{"formula": "AlNbPd₂", "sg": "P4/mmm", "xc": "r2SCAN+SOC", "remark": "doubtful: the average over energy may be far from the value at the Fermi level itself, and can even change the other way", "near-Fermi-level density of states (DOS, window half-width ≈ 0.4 eV) [states/eV per atom]": 0.584}
{"formula": "Sr2AgGa", "sg": "P21/m", "case": "neutral Sr vacancy (next to 4 Ag and 3 Ga), 32-atom cell", "xc": "SG4", "near-Fermi-level density of states (DOS, window half-width ≈ 0.4 eV) [states/eV per atom]": 0.745}
{"formula": "CsCl-type CuPd", "case": "point defect Pt_{Cu}, 1 in 16", "xc": "MS1", "remark": "doubtful", "near-Fermi-level density of states (DOS, window half-width ≈ 0.4 eV) [states/eV per atom]": 0.980}
{"formula": "CaLa₂Zn", "sg": "P4/mmm", "xc": "r2SCAN+D3(BJ)", "near-Fermi-level density of states (DOS, window half-width ≈ 0.4 eV) [states/eV per atom]": 1.098}
{"formula": "CoGeW", "sg": "P31m", "case": "point defect Sn_{Ge} (9-fold site), 1 in 9", "xc": "DFT-r2SCAN", "near-Fermi-level density of states (DOS, window half-width ≈ 0.4 eV) [states/eV per atom]": 0.651, "near-E_F spin polarization [%]": -26.55, "net spin magnetisation per cell [μ_B]": 14.11, "highest spin magnetic moment among all atomic sites [μ_B]": 1.204}
{"formula": "As₂HfP₂Ti₃", "sg": "P3m1", "case": "point defect Se_{P} (next to 6 Ti), 1 in 8", "xc": "DFT-r2SCAN", "near-Fermi-level density of states (DOS, window half-width ≈ 0.4 eV) [states/eV per atom]": 0.380}
{"formula": "AuIn₃SbSn", "sg": "Pmm2", "case": "point defect Zn_{Sn}, 1 in 4", "xc": "HISS", "near-Fermi-level density of states (DOS, window half-width ≈ 0.4 eV) [states/eV per atom]": 0.342}
{"formula": "In₃Sc₁₀Te₃", "sg": "P6̄2m", "xc": "DFT-PBEsol", "near-Fermi-level density of states (DOS, window half-width ≈ 0.4 eV) [states/eV per atom]": 0.848}